Computed values

Q: What does r²SCAN+rVV10 give for a free-standing (100) film of 6 cation layers cut from body-centred tetragonal (P42/mnm) AlN (indexed on a 5.3 × 5.3 × 3.1 Å cell, 2×1 cell, with 2 HF taken up on each face per 33 Å² cell) (remark: not checked against measurements)?
A: The d_1,2 (cation layers numbered from the surface, mean of both surfaces) is 2.682 Å, the d_2,3 (cation layers numbered from the surface, mean of both surfaces) is 2.651 Å and the d_3,4 (cation layers numbered from the surface, mean of both surfaces) is 2.645 Å.

Q: What does HSE give for a defect pair of a F dopant on an O site and a La dopant on a Hf site (FO–LaHf) in ferroelectric orthorhombic HfO$_2$ (charge +1, spin 1/2, on the O site with 3 Hf at a mean 2.10 Å, about C1 symmetry, nucleus: Hf with 7 O at 2.03 to 2.26 Å, 4.01 Å from the atom with the most spin) (remark: a lower, rearranged state exists; the electron may be partly the host's own)?
A: The site spin magnetisation (Voronoi-cell integration) is 0.007 electrons, the p contribution to the site's PAW-sphere spin magnetisation is 0.003 electrons and the integrated d spin density inside the atomic PAW sphere is 0.003 electrons.

Q: What does LDA on r²SCAN+rVV10 geometries give for a short-circuited Ru(0001)/wurtzite AlN(0001)/Ru(0001) capacitor (8 cation planes thick, hcp Ru strained to fit the film, abrupt single-domain model, with 2/3 N added for each outermost cation at its top interface, at the top electrode) (remark: the same calculation in r2SCAN+rVV10 missed its lab check; includes any change in the interface's bonding)?
A: The Δφ$_{Bn}$ on switching P from pointing toward the electrode to pointing away from it is -1.15 eV.

Task: estimate the PBEsol on HSE06 geometries result for a defect pair of a Ca dopant on a Ga site and interstitial F (Ca$_{Ga}$–F$_{i}$) in hexagonal GaN (charge -1, spin 1/2, about C1 symmetry, nucleus: F with 3 Ga at 2.00 to 2.19 Å, 1 Ca at 2.19 Å and 1 N at 2.25 Å, part of the defect, 2.25 Å from the atom with the most spin).
Answer: site spin magnetisation (Voronoi-cell integration) 0.046 electrons

Q: What does r²SCAN+rVV10 give for Sc,W-codoped polar orthorhombic Hf$_{0.5}$Zr$_{0.5}$O$_2$ (Pca2₁) with 6.25% Sc and 3.12% W on the cation sites (stress-free, one quasi-random Zr15Hf14Sc2WO64 cell, uniform polarization reversal with the polar and spacer layers swapping roles) (remark: not checked against measurements)?
A: The ΔE(reversed − initial), same dopant site occupancy is 1.5 meV per formula unit and the P$_s$ along c (ΔP/2) is 53.5 μC cm⁻².

Task: estimate the rev-vdW-DF2//r²SCAN+rVV10 result for the reaction HBr(g) → Br(surface) + 1/2 H2(g) on restructured form of adsorbate-free C54-TiSi$_2$(001) after adsorbing 11.5 Br per nm² (1.57 nm² cell) (remark: not checked against measurements; a rebuilt layer, which a real surface needn't reach).
Answer: integral reaction energy at this coverage, averaged from zero coverage -1.25 eV

Task: estimate the r²SCAN + T-matrix and Boltzmann transport result for a Co dopant on a Ga site (CoGa) in rhombohedral Ga1 In1 O4 Zn1 (R3m, #160) (ordered model, neutral, 2 unpaired electrons, 1e20 defects/cm³) (remark: this method missed its lab check; leaves out scattering by the defect's spin or reorientation; the real, disordered material conducts heat much less well).
Answer: mean phonon-defect scattering rate τ⁻¹ at 1.5 THz from the mass perturbation V$_M$ alone 0.013 ns⁻¹

Task: estimate the r²SCAN result for an O atom (bonded to 1 In, 1 Ga and 2 Zn; 3.80 Å from the defect) at interstitial H (charge +1; as a hydroxyl; nearest metals Zn at 2.3 Å, Ga at 2.5 Å, Ga at 2.6 Å, In at 2.6 Å and In at 2.9 Å) in a-In–Ga–Zn–O with cation ratio In:Ga:Zn = 2:1:3 (remark: such values missed their lab check; a learned potential made the glass).
Answer: ¹⁷O quadrupolar coupling constant C_Q 2.42 MHz and EFG asymmetry parameter η 0.70

Q: What does PBEsol on HSE06 geometries give for Ni on Si's site in zinc-blende SiGe (F-43m) (an ordered alloy, charge -2, spin 1, about C3v symmetry) (remark: not a gapped ground state in this method)?
A: The spin population summed over all Ge atoms is 0.80 electrons, the spin population summed over all Ni atoms is 0.87 electrons and the spin population summed over all Si atoms is 0.32 electrons.

Task: estimate the harmonic transition-state theory on r²SCAN+rVV10//rev-vdW-DF2 result for SiH$_3$Cl* → SiH$_2$Cl* + H* on Si-terminated IrSi(011) (b < a < c) with 8.9 Cl nm⁻² preadsorbed (1.57 nm² cell) (remark: the same calculation in rev-vdW-DF2 missed its lab check on clean surfaces' barriers; the layer rearranges into a higher form than its reference, and a lower one may exist; the saddle has no imaginary mode on a rigid slab; DFT didn't follow the whole path).
Answer: log10 of the backward rate constant in site⁻¹ s⁻¹ at 300 °C and unit coverages -4.2

Task: estimate the ωB97X-D3(BJ) result for the gas-phase silylation Ti(CH3)2Cp2 + Si2H6 → Ti(SiH3)(CH3)Cp2 + SiH3CH3.
Answer: activation entropy at 298 K and 1 bar relative to the separated reactants on the singlet surface -170.8 J/(mol K) and zero-point energy of the singlet transition state relative to the separated reactants 5.4 kJ/mol

Task: estimate the HSE result for an interstitial H atom close to the interface between SiO$_2$ and Si(001) (model no. 2) (1.3 Å into the Si from interface 1, bonded to 2 Si at charge +1, bonded to 1 Si at charge -1) (remark: one site in one model; shallow levels aren't counted).
Answer: q(E$_F$ = E$_{VBM}$), Si 1 e and equilibrium defect charge for the Fermi level at E$_C$ of Si -1 e

Q: What does RPBE//r²SCAN+rVV10 give for the reaction O-H* + SiCl4 → O-SiCl3* + HCl (first ligand exchange) on hydroxylated wurtzite ZnO(0001), with 5.6 bridging OH per nm² (1.08 nm² cell) (remark: r2SCAN+rVV10 missed its lab check on barriers; other bonds change too; the polar slab has an unscreened field; the saddle covers only part of the step)?
A: The effective barrier with desorption included (largest climb from any state to a later one along the reaction path) is 0.76 eV.

Q: What does r²SCAN give for substitutional W on an Zn site near the amorphous HfO$_2$/amorphous InGaZn$_4$O$_7$ interface (0.3 Å into the amorphous HfO2 from interface 1) (remark: one site in one model; one charge is only metastable; includes a wider rearrangement of the stack; the same calculation in HSE06 missed its lab check)?
A: The E(+4/+3) − E$_V$, with E$_V$ of amorphous InGaZn$_4$O$_7$ is 2.67 eV and the E(+3/+2) − E$_V$, with E$_V$ of amorphous InGaZn$_4$O$_7$ is 2.69 eV.

Q: What does r²SCAN+rVV10 give for the band of the antisymmetric W-F stretch of F bonded to Ru and W (the higher in wavenumber of 2 such; one mode per cell) at the reacting site after the step WF6 → WF5* + F* on Ru(0001) (clean) (1.0 nm² cell) (remark: the product may have lower forms)?
A: The d$_{avg}$ of the bonds involved in the stretching mode is 1.983 Å and the longitudinal interatomic force constant (Cartesian IFC) of the bond is 11.6 eV/Å².

Q: What does optB88-vdW//rev-vdW-DF2 give for the reaction TiCpCl3* + H* → TiCpCl2* + HCl* on Si/Ti-terminated Ti5Si3(0001) (remark: this method puts whole depositions too far uphill; the program warned about an electronic state; an adsorbate's ring lies on the surface, and has nearly left its metal)?
A: The reaction energy at infinite separation of the adsorbed species is 1.28 eV.

Q: What does B3LYP-D4/C-PCM give for the second transition state in the aqueous oxidation of the Si-Si bond of Si(OH)3-Si(SiH3)2GeH3 (a cluster model of SiGe) by HO2⁻ (3 further explicit waters, etchant at 1 mol/L, multistep oxidation; at this point: Si-O forms, Si-Si breaks, O-O breaks and 2 H transfers)?
A: The d(Si–Si) for the bond to the leaving group is 2.476 Å and the imaginary-mode frequency ν$_i$ (magnitude) is 454 cm⁻¹.

Q: What does TASK give for a V_O+NH defect near the interface of a HfO$_2$ layer on Si(001) (0.3 Å into the amorphous HfO2 from interface 1, the upper (001) face of Si against HfO2) (remark: one site in one model; the passivant doesn't stay bonded at the defect; includes a wider rearrangement of the stack; its depth differs with its charge; the same calculation in HSE06 missed its lab check)?
A: The +2/0 trap level above the silicon valence band edge is 0.56 eV.

Task: estimate the B3LYP-D4/C-PCM result for the fifth intermediate in the aqueous cleavage of the Si-N bond of Si(NH2)2(OH)-NH2 (a cluster model of silicon nitride) by HF with H3PO4 (3 further explicit waters, etchant at 1 mol/L, its parts already together, associative path; at this point: adduct).
Answer: length of the Si–N bond to the leaving group 1.944 Å, new Si–F bond length 1.683 Å and angle between the newly formed bond and the leaving-group bond 87 °

Q: What does TASK give for B substituting for C close to the interface of SiO$_2$ with the polar 4H-SiC surfaces (1.3 Å into the 4H-SiC from interface 1, the Si face, (0001), of 4H-SiC against SiO2, at a site bonded to 4 Si) (remark: one site in one model; shallow levels aren't counted)?
A: The q(E$_F$ = E$_{VBM}$), 4H-SiC is 0.00 e and the most stable charge state when E$_F$ lies at the CBM of 4H-SiC is -1 e.

Task: estimate the PBEsol (partly with r²SCAN force constants) + T-matrix and Boltzmann transport result for Ta on In's site in wurtzite InN (P63mc) (charge +2, no free-carrier scattering, 1e20 defects/cm³, 300 K, relaxation-time approximation) (remark: the same calculation in r2SCAN missed its lab check on dopants that give free carriers; the defect's scattering is probably a little low; from a small supercell, whose images affect the defect strongly; the host's gap nearly or wholly closes in this functional).
Answer: phonon frequency at 50% thermal conductivity accumulation 1.8 THz and phonon mean free path Λ corresponding to a normalized cumulative thermal conductivity of 50% 280 nm

Task: estimate the TASK result for V_S + Cl near the interface of amorphous SiO$_2$ on single-layer MoS$_2$ (1.5 Å into the monolayer MoS2 from interface 1) (remark: one site in one model; one charge is only metastable; the same calculation in HSE06 missed its lab check).
Answer: (0/-1) charge transition level above the VBM of monolayer MoS$_2$ 1.99 eV

Q: What does RPBE on r²SCAN+rVV10 geometries give for the Mo/o-ZrO$_2$/Mo stack in short circuit ((001)-oriented Pca2_1 film, (110)-oriented metal) (8 cation planes thick, bcc Mo strained to fit the film, abrupt single-domain model, polarization counted from cubic fluorite, with 1/2 F added for each outermost cation at its top interface, polarized away from the top interface) (remark: the same calculation in HSE06 missed its lab check)?
A: The electron Schottky barrier height with polarization pointing away from the interface is 1.27 eV, the electron SBH at the interface on the head side of the polarization vector is 1.24 eV, the hole SBH at the interface on the tail side of the polarization vector is 2.69 eV and the Φ$_p$ (P pointing toward the interface) is 2.71 eV.

Task: estimate the HSE06 (relaxed in HSE06) result for substitutional Cl on the O site in amorphous In-Zn-O (In:Zn = 1:5) (at an O site originally bonded to Zn at 2.00 Å, Zn at 2.11 Å, In at 2.15 Å, In at 2.21 Å) (remark: a learned potential made the glass; not checked against measurements; one site in one model; may include the glass's own relaxation).
Answer: Fermi level, counted upwards from the conduction band minimum, at which the ion takes two electrons and parts into a neutral O vacancy and a distant ion (charge +1) 0.55 eV